tetragonal ferrous molybdate (FeMoO₄) (I4₁md, no. 109) | r2SCAN+U | shear modulus G 95 GPa | modulus of elasticity 247 GPa
tetragonal ScFeC (scandium iron carbide) (P4₂/mmc, no. 131) | r2SCAN | volumetric mass density 4.62 g cm⁻³ | formation energy ΔEcp relative to the most competing phases 112 meV per atom | cohesion energy 5.73 eV/atom | electronic density of states at the Fermi level N(EF) 0.47 per eV per atom
tetragonal Nb₅Ge₃ | r2SCAN+DMFT at 600 K with a fixed double counting, paramagnetic | Eg (DMFT, paramagnetic) 0.0 eV | mass renormalisation factor within DMFT 1.09 | DMFT-calculated electronic heat capacity coefficient per f.u. 9.0 mJ/(mol K²) | max. local √⟨m_z²⟩ (DMFT) 1.71 μB | largest persistent on-site moment along one axis in the paramagnetic DMFT solution 0.09 μB; vs measured: band gap = 0 eV (a metal, no gap)
CaLaO2 (R-3m) | r2SCAN | atomic volume 15 Å³ per atom
trigonal TeSe₂ (P3̄m1, no. 164) | r2SCAN+D4 | bulk elastic modulus 28 GPa
hexagonal LaMg₃N₃ (lanthanum magnesium nitride) (P6₃/mmc, no. 194) | r2SCAN+rVV10 | atomic volume 14 Å³ per atom
monoclinic BiMgVO₅ (bismuth magnesium vanadium oxide) (P2₁/c, no. 14) | r2SCAN+rVV10 | shear modulus G 45 GPa | modulus of elasticity 114 GPa
orthorhombic Ni₂InGaO₅ (nickel indium gallium oxide) (Pbam, no. 55) | r2SCAN+U | total magnetic moment per atom 0.0 μ_B/atom
rhombohedral FeAlRh₂O₆ (iron aluminum rhodium oxide) (R3, no. 146) | r2SCAN+U | heat of formation -1.7 eV/atom
monoclinic Zn₃InGaN₄ (zinc indium gallium nitride) (C2, no. 5) | r2SCAN | total magnetic moment per atom 0.0 μ_B/atom
monoclinic Pb₂ZrO₅ (lead zirconium oxide) (P2₁/c, no. 14) | r2SCAN+rVV10 | atomic volume 14 Å³ per atom
B2 TiZn (Pm3̄m, no. 221) | r2SCAN | atomic volume 15 Å³ per atom
monoclinic ordered Ta₀.₅Nb₁.₅VSe₈S (Pm, no. 6), double counting: fixed, bands: pbesol, kelvin: 600 | PBEsol+DMFT at 600 K with a fixed double counting | magnetic-ion character at the poorer band edge in DMFT, set to 0 if gapless or if a wide band determines the gap 0.00 %
hexagonal Ti₁₁CrGa₆ intermetallic (P6̄2m, no. 189) | r2SCAN | volumetric mass density 5.68 g cm⁻³ | formation energy ΔEcp relative to the most competing phases 120 meV per atom | cohesion energy 4.34 eV/atom | electronic density of states at the Fermi level N(EF) 0.72 per eV per atom
monoclinic CsCuFe₂Se₃S (Pc, no. 7) | r2SCAN | total magnetic moment per atom 0.0 μ_B/atom
tetragonal Sr₂N₂S (I4₁/amd, no. 141) | HSE06 | calculated minimum direct band gap 1.81 eV